Calculated properties

DFT (LDA) run on monoclinic C₇H₄F₂Se (P2₁/m, No. 11), at p = 1 GPa (remark: doubtful) finished: hole conductivity effective mass (directional harmonic mean) = 3.629 m_0
r2SCAN+D3(BJ) run on triclinic C₁₆H₄Cl₄N₄ (P-1, No. 2), at p = 4 GPa (remark: doubtful) finished: hole conductivity effective mass (directional harmonic mean) = 1.949 m_0
r2SCAN+D3(BJ) run on monoclinic C₅H₅NO₃S (P2₁/c, No. 14), at p = 1.5 GPa (remark: doubtful) finished: hole conductivity effective mass (directional harmonic mean) = 8.476 m_0
DFT-PBEsol run on SiN (Pnnm), at 8 GPa finished: hole conductivity effective mass (directional harmonic mean) = 0.461 m_0, G_Hill = 82.32 GPa, isotropic Young's modulus in the Voigt–Reuss–Hill (VRH) scheme = 199.6 GPa, Poisson's ratio (Hill) = 0.212, polycrystalline P-wave velocity = 8.713 km/s
HSE06+D3(BJ) run on C3H5Br5NNb (Pna21) (remark: doubtful) finished: hole conductivity effective mass (directional harmonic mean) = 4.306 m_0
rMS-RPBEl run on rhombohedral CdIn₂SiO₆ (R3, No. 146), uniaxial strain ε = +3% along [0001] (remark: doubtful) finished: hole conductivity effective mass (directional harmonic mean) = 2.314 m_0
vdW-DF2 run on monoclinic Si₃CSe₈ (C2, No. 5) finished: hole conductivity effective mass (directional harmonic mean) = 1.190 m_0, G_Hill = 5.68 GPa, isotropic Young's modulus in the Voigt–Reuss–Hill (VRH) scheme = 15.20 GPa, Poisson's ratio (Hill) = 0.338, polycrystalline P-wave velocity = 2.695 km/s
DFT (LDA) run on orthorhombic C₅H₃I₂N (Fmm2, No. 42), at p = 1 GPa finished: hole conductivity effective mass (directional harmonic mean) = 0.788 m_0
DFT-HSE06 run on orthorhombic Cs₃NbO₄ (Imm2, No. 44), biaxially strained by -1.5% in the (001) plane (remark: doubtful) finished: hole conductivity effective mass (directional harmonic mean) = 4.576 m_0
DFT-r2SCAN run on rhombohedral BaCoS₂O₈ (R-3, No. 148) (remark: doubtful) finished: hole conductivity effective mass (directional harmonic mean) = 7.358 m_0
GLLB-SC run on triclinic Hf₂PdS₆ (P-1, No. 2) (remark: doubtful) finished: hole conductivity effective mass (directional harmonic mean) = 1.222 m_0
DFT-PBEsol run on cubic Li₉NTe₃ (Pm-3m, No. 221) finished: hole conductivity effective mass (directional harmonic mean) = 0.492 m_0, G_Hill = 27.75 GPa, isotropic Young's modulus in the Voigt–Reuss–Hill (VRH) scheme = 66.53 GPa, C11 = 67.82 GPa, C12 = 21.33 GPa
DFT (LDA) run on orthorhombic CFN (Imm2, No. 44) (remark: doubtful) finished: hole conductivity effective mass (directional harmonic mean) = 2.986 m_0
r2SCAN+D3(BJ)-ATM run on C8H10Se4 (P21) finished: hole conductivity effective mass (directional harmonic mean) = 1.740 m_0
DFT-r2SCAN run on InAl2As3 (Imm2), +1% uniaxial strain along [001] finished: hole conductivity effective mass (directional harmonic mean) = 0.225 m_0, strain energy E_s = 0.545 meV/atom, tension-positive uniaxial stress = 0.719 GPa
LDA (VWN) run on tetragonal CsBaP (P4/nmm, No. 129) (remark: doubtful) finished: hole conductivity effective mass (directional harmonic mean) = 1.033 m_0
DFT-r2SCAN run on monoclinic Na₄Ag₂I₅Cl (C2/m, No. 12) finished: hole conductivity effective mass (directional harmonic mean) = 0.720 m_0
DFT-PBEsol run on rhombohedral Ga₄Al₃PAs₆ (R3m, No. 160) finished: hole conductivity effective mass (directional harmonic mean) = 0.154 m_0
TASK run on rhombohedral Ca₃SeO₆ (R-3, No. 148) finished: hole conductivity effective mass (directional harmonic mean) = 2.343 m_0
DFT-PBEsol run on hexagonal ScBiIn₂O₆ (P-6m2, No. 187), lattice parameters set to YBiIn₂O₆ values finished: hole conductivity effective mass (directional harmonic mean) = 1.650 m_0
SCAN+rVV10 run on monoclinic Ba₂SrCaS₄ (P2/m, No. 10) finished: hole conductivity effective mass (directional harmonic mean) = 0.624 m_0
r2SCAN+D3(BJ) run on Br3F (Cmc21), at 2 GPa finished: hole conductivity effective mass (directional harmonic mean) = 1.649 m_0
DFT-PBEsol run on monoclinic TiSnPt₂S₈ (C2/m, No. 12) (remark: doubtful) finished: hole conductivity effective mass (directional harmonic mean) = 0.599 m_0
mBJ run on trigonal InSiO₃ (P-31m, No. 162), uniaxial strain ε = -2% along [1-100] finished: hole conductivity effective mass (directional harmonic mean) = 1.266 m_0